{"formula": "AlC3Y3", "sg": "Pmma", "case": "aluminum-site cadmium (Cd_Al), 1 in 4", "xc": "r2SCAN+SOC", "remark": "doubtful: it includes the strain energy of another functional's geometry", "energy of substitution [eV]": 0.64}
{"formula": "Co3NiO8", "sg": "R-3m", "case": "neutral Ni-on-Co antisite, 24-atom cell, from the pure elements", "xc": "r2SCAN", "remark": "doubtful: it includes the strain energy of another functional's geometry", "formation energy E_f [eV]": 0.15}
{"formula": "Mo2S2SeTe", "sg": "Cm", "xc": "rev-vdW-DF2", "computed band-gap energy [eV]": 0.75}
{"formula": "RhSbZn", "sg": "F-43m", "case": "neutral rhodium-site vacancy (V_Rh), 24-atom cell", "xc": "PBEsol", "density of states within about 0.4 eV of the Fermi energy [states/eV per atom]": 0.550}
{"formula": "Cd4MgSeTe4(010) slab", "sg": "Cm", "case": "4.5 Å film", "xc": "HSE06", "ionization energy [eV]": 6.08}
{"formula": "Cd3Mg3S4Te2", "sg": "P3m1", "case": "tellurium-site selenium (Se_Te) (next to 1 Cd and 3 Mg), 1 in 8", "xc": "LDA", "computed energy gap between occupied and unoccupied states [eV]": 0.022}
{"formula": "Al2NiTi", "sg": "P3m1", "xc": "EAM (force field)", "single-crystal elastic constant C44 [GPa]": 22.35, "ν_VRH": 0.338, "longitudinal wave velocity of the polycrystalline aggregate [km/s]": 5.297, "polycrystalline transverse sound velocity [km/s]": 2.622, "Debye temperature (elastic) [K]": 349.8}
{"formula": "Cd2HgSSe2", "sg": "P3m1", "case": "(11-20) surface, 8.5 Å film", "xc": "TASK", "electron affinity χ [eV]": 3.82}
{"formula": "RuSc2Zn4", "sg": "P4/nmm", "case": "scandium-site yttrium (Y_Sc) (10-fold site), 1 in 8", "xc": "HSE06", "energy of substitution [eV]": 0.74}
{"formula": "Ca2Ge3MgPt4", "sg": "C222", "case": "platinum-site nickel (Ni_Pt) (site 2 of 3), 1 in 12", "xc": "PBEsol", "remark": "doubtful: the cells may differ in a second way, such as a distortion that only some of them made, so their differences needn't come from the stated change", "density of states within about 0.4 eV of the Fermi energy [states/eV per atom]": 0.517}
{"formula": "GePdPt", "sg": "P4/nmm", "xc": "SOGGA", "density of states within about 0.4 eV of the Fermi energy [states/eV per atom]": 0.182}
{"formula": "PdPt4Zn5(110) slab", "sg": "P4/mmm", "case": "4.0 Å film", "xc": "r2SCAN", "average nearest-neighbor distance [Å]": 2.609, "slab thickness between the outermost nuclei [Å]": 2.535, "minimum interatomic distance [Å]": 2.587}
{"formula": "Ba3Nb2S7", "sg": "I4/mmm", "case": "neutral Ba vacancy (12-fold site), 24-atom cell, from the pure elements", "xc": "HSE06", "remark": "doubtful: it includes the strain energy of another functional's geometry", "formation energy E_f [eV]": 5.33}
{"formula": "In6S2Se3Te", "case": "selenium-site chlorine (Cl_Se) (site 1 of 3) in a sheet, 16.7% Cl", "xc": "BLYP+D3(BJ)", "remark": "doubtful", "work function φ [eV]": 3.48}
{"formula": "CoCrCu2O4", "sg": "C2/m", "case": "chromium-site gallium (Ga_Cr), 1 in 4", "xc": "PBEsol", "total magnetization of the cell [Bohr magnetons]": 3, "largest local spin magnetic moment μ_spin [Bohr magnetons]": 2.418}
{"formula": "BaIn3Mg(100) slab", "sg": "I-4m2", "case": "9.5 Å film", "xc": "vdW-DF-C09", "work function φ [eV]": 3.07}